With HSE06+D3, we obtain for MgSbSe3 (space group #148) an a of 6.665 Å, a lattice constant c of 21.04 Å, a crystal density of 4.714 g cm⁻³, a ⟨d_NN⟩ of 2.536 Å and a mean nearest-neighbour (NN) distance of antimony for a coordination number of 4 of 2.538 Å.
Calculations on Pb3SnSe2Te2 (space group #8) with HSE06 yield an a of 14.83 Å, a unit-cell edge length b of 4.455 Å, a lattice constant c of 7.743 Å, a crystal density of 7.596 g cm⁻³, a ⟨d_NN⟩ of 3.020 Å and a β angle of the conventional unit cell of 99.56 deg.
Calculations on Sr2GeO4 (strontium orthogermanate) (space group #11) with r²SCAN yield an a of 5.741 Å, a unit-cell edge length b of 5.863 Å, a lattice constant c of 6.964 Å, a crystal density of 4.683 g cm⁻³, a ⟨d_NN⟩ of 1.969 Å and a β angle of the conventional unit cell of 109.3 deg.
With r²SCAN, we obtain for Cl substituting for S (next to 1 Ca and 3 Mo) in CaMo6S8 (space group R-3) (1 in 16) an a of 9.242 Å, a lattice constant c of 11.39 Å, an average distance from the dopant site to its 4 nearest neighbors of 2.551 Å and a lattice volume change on a per-atom basis of 0.117 %.
Calculations on Pb substituting for Tl in PdAgTl2Cl6 (space group Fm-3m) (1 in 8) with r²SCAN yield an a of 10.01 Å, an average distance from the dopant site to its 12 nearest neighbors of 3.374 Å and a lattice volume change on a per-atom basis of 0.065 %.
With r²SCAN, we obtain for the In_Mg defect in Mg2Ga5 (space group #139) (1 out of 12) an a of 8.601 Å, a lattice constant c of 7.083 Å, an average distance from the dopant site to its 10 nearest neighbors of 2.954 Å and a lattice volume change on a per-atom basis of 0.950 %.
Calculations on Ga substituting for In (site 2 of 2) in In3AlP2As2 (space group Amm2) (1 in 12) with r²SCAN yield an a of 4.136 Å, a unit-cell edge length b of 8.312 Å, a lattice constant c of 11.75 Å, an average distance from the dopant site to its 4 nearest neighbors of 2.421 Å and a lattice volume change on a per-atom basis of -1.480 %.
With r²SCAN, we obtain for the Ir_Co defect in ScHfRuCo (space group #216) (1 out of 8) (remark: doubtful: the cells may be in different spin or electronic states, so their differences needn't come from the stated change) an a of 6.373 Å, an average distance from the dopant site to its 8 nearest neighbors of 2.784 Å and a lattice volume change on a per-atom basis of 1.788 %.
Calculations on the Cd_Ca defect in Ca6YSe8 (space group #139) (1 out of 12) with r²SCAN yield an a of 8.338 Å, a lattice constant c of 11.80 Å, an average distance from the dopant site to its 6 nearest neighbors of 2.904 Å and a lattice volume change on a per-atom basis of -0.883 %.
Calculations on HfNb6AlC4 (space group #187) with r²SCAN yield an a of 3.139 Å and a lattice constant c of 19.67 Å.
Calculations on Cs2PbBrI3 (space group #71) with HSE06 yield an a of 5.957 Å, a unit-cell edge length b of 6.297 Å, a lattice constant c of 19.54 Å, a crystal density of 4.230 g cm⁻³, a ⟨d_NN⟩ of 3.319 Å and a separation of the closest pair of atoms of 2.979 Å.
Calculations on ZnGa8Al2 (space group #65) with r²SCAN yield an a of 5.629 Å, a unit-cell edge length b of 5.735 Å and a lattice constant c of 11.91 Å.
Calculations on Sb substituting for Cu in Sr2CuO3 (space group Immm) (1 in 5) with r²SCAN yield an a of 3.541 Å, a unit-cell edge length b of 3.981 Å, a lattice constant c of 12.72 Å, an average distance from the dopant site to its 4 nearest neighbors of 2.049 Å and a lattice volume change on a per-atom basis of 3.328 %.
With r²SCAN, we obtain for the Hg_Ga defect (next to 4 As) in Ga3Al3P4As2 (space group #115) (1 out of 12) an a of 3.913 Å, a lattice constant c of 16.74 Å, an average distance from the dopant site to its 4 nearest neighbors of 2.592 Å and a lattice volume change on a per-atom basis of 0.830 %.
With r²SCAN, we obtain for the Ge_In defect in famatinite-type InGa3P4 (space group #121) (1 out of 4) an a of 5.565 Å, a lattice constant c of 11.02 Å, an average distance from the dopant site to its 4 nearest neighbors of 2.443 Å and a lattice volume change on a per-atom basis of -0.806 %.
With r²SCAN, we obtain for Hf4Bi2SbP (space group P-3m1) an a of 3.959 Å and a lattice constant c of 13.57 Å.
Calculations on Pb6S4SeTe (space group #8) with r2SCAN+rVV10 yield an a of 14.80 Å, a unit-cell edge length b of 4.215 Å and a lattice constant c of 12.80 Å.
With r²SCAN, we obtain for YGa3Al2 (space group #164) an a of 4.520 Å, a lattice constant c of 6.262 Å, a crystal density of 5.276 g cm⁻³, a ⟨d_NN⟩ of 2.743 Å and a separation of the closest pair of atoms of 2.629 Å.
With r²SCAN, we obtain for Zn7Al (space group #187) (remark: doubtful: the k-mesh, or the interpolation on it, may be too coarse) an a of 5.256 Å and a lattice constant c of 4.896 Å.
Calculations on the Ni_Si defect in chalcopyrite zinc silicon arsenide (1 out of 10) with r²SCAN yield an a of 5.554 Å, a lattice constant c of 11.06 Å, an average distance from the dopant site to its 4 nearest neighbors of 2.293 Å and a lattice volume change on a per-atom basis of -0.629 %.
Calculations on the Ni_Co defect in Mn6CoPt (space group #123) (1 out of 4) with PBEsol (remark: doubtful) yield an a of 3.577 Å, a lattice constant c of 7.095 Å, an average distance from the dopant site to its 12 nearest neighbors of 2.486 Å and a lattice volume change on a per-atom basis of 0.048 %.
With r²SCAN, we obtain for BaNbP2O8 (space group C2/m) an a of 8.419 Å, a unit-cell edge length b of 5.322 Å and a lattice constant c of 7.857 Å.
Calculations on the Ti_Zr defect in ZrSnSe4 (space group #31) (1 out of 4) with r2SCAN+D3(BJ) yield an a of 3.766 Å, a unit-cell edge length b of 6.645 Å, a lattice constant c of 12.38 Å, an average distance from the dopant site to its 6 nearest neighbors of 2.600 Å and a lattice volume change on a per-atom basis of -1.800 %.
With PBEsol, we obtain for the Al_Co defect in Co3CuS8 (space group #148) (1 out of 6) an a of 7.831 Å, a lattice constant c of 9.550 Å, an average distance from the dopant site to its 6 nearest neighbors of 2.392 Å and a lattice volume change on a per-atom basis of 3.581 %.